cubic HfO2(111) on a PbS(100) substrate by r²SCAN+rVV10 with HSE06 band edges => valence offset (film less substrate) -2.78 eV, conduction offset (film less substrate) 2.21 eV
NaAlF4(010)/cubic C(110) junction by r²SCAN+rVV10 => shortest distance across 2.82 Å
Sb(0001) contact to 1L GeSe by r²SCAN+rVV10 with HSE06 band edges (remark: this method failed a lab check: a barrier's change between two contacts, against spectra) => electron barrier 0.995 eV, hole barrier 0.875 eV
Fm-3m Pt(100) on C2/c MgGeO3(110) by r²SCAN+rVV10 with HSE06 band edges (remark: this method failed a lab check: a barrier's change between two metals on one substrate) => electron barrier 1.28 eV, hole barrier 3.30 eV
Y3TaO7 (space group C2221), temperature: 1600 by PET-MAD, by heating in classical dynamics => temperature of its mean structure's first change of symmetry in dynamics under a universal potential 150 K
Na(110) on W-ended WC(0001) (tungsten carbide structure) by r²SCAN+rVV10 => work of separation 1.44 J/m², work of adhesion (at most twice the metal's surface energy) 0.526 J/m², contact angle 0 degrees, spacing 2.87 Å
AgCuS(010) on an InP(110) substrate by r²SCAN+rVV10 with HSE06 band edges => valence offset (film less substrate) 0.613 eV, conduction offset (film less substrate) 0.360 eV
Pm-3m KMgF3(100) on Fd-3m Ge(110), fit 3 by r²SCAN+rVV10 with HSE06 band edges => valence offset (film less substrate) -4.91 eV, conduction offset (film less substrate) 4.22 eV